formula  symmetry  case  functional  remark  result  experiment
Pt2GeSi  Pmc2_1  ε_[100] = -0.8%, uniaxial  PET-MAD-S 1.6 (machine-learned potential)  -  V/N 15.8 Å^3/atom  -
KLiO2  P6_3/mmc  -  mBJ  -  computed bandgap 5.52 eV  -
Al2AsSb  R3m  applied [1-100]–[0001] shear of +2.25%  PET-OMAD-S (machine-learned potential)  -  E_strain 1.087 meV/atom; shear stress 0.607 GPa  -
SiGeO4  Cmmm  -0.75% biaxial strain in the (001) plane  HSE06@PBE  -  computed bandgap 5.16 eV  -
LaNiLi  P-62m  ε_[0001] = -3.6%, uniaxial  PBE+SOC  -  computed bandgap 0.00 eV  -
WO2  -  2D form  GGA-PBEsol  -  E_vac − E_VBM 6.34 eV  -
CdCl2  -  sheet  PET-MAD-S 1.6 (machine-learned potential)  -  mean 2D Young's modulus 27.40 N/m  -
C54 TiSi2  Fddd  +2% biaxial (001) strain at constant perpendicular cell length  WC  -  N(E) within ~0.2 eV of E_F 0.358 states/eV per atom  -
AuCu3O8  Amm2  -  r2SCAN meta-GGA  -  N(E) within ~0.4 eV of E_F 0.431 states/eV per atom  -
WMoSe4  -  2D form  GLLB-SC  -  computed bandgap 2.15 eV  -
YNbO4  P-4m2  -  SevenNet-l3i5 (machine-learned potential)  without LO-TO splitting  highest phonon wavenumber at q = 0 (without LO–TO splitting) 635 cm-1  YNbO4 (M fergusonite (monoclinic), C2/c): highest zone-centre phonon 815 cm⁻¹ (powder, Raman-active modes only, Raman spectroscopy)
Ga4AlAs4Sb  Imm2  ε_[001] = -1.2%, uniaxial  GGA-PBEsol  -  E_strain 0.748 meV/atom; longitudinal stress in uniaxial tension (+) or compression (−) -0.817 GPa  -
GeSiN2O  Cm  -  GGA-PBE  -  d_min(N–first shell) 1.725 angstrom; longest center-to-vertex distance in the N coordination polyhedron 1.852 angstrom  -
VSnS4  P2/m  +1.5% biaxial strain in the (100) plane, other dimensions held  PBE+D3(BJ)  not the ground state  average nearest-neighbour interatomic distance 2.421 angstrom; d_min(V–first shell) 2.380 angstrom; longest center-to-vertex distance in the V coordination polyhedron 2.406 angstrom  -
Zn3Pt3Si2  Pmmm  external pressure of 4 GPa  GGA-PBE  -  N(E) within ~0.2 eV of E_F 0.289 states/eV per atom  -
MgCoO2  Pmc21  -2.25% biaxial strain in the (001) plane  PET-OMat-S (machine-learned potential)  -  V/N 12.0 Å^3/atom  -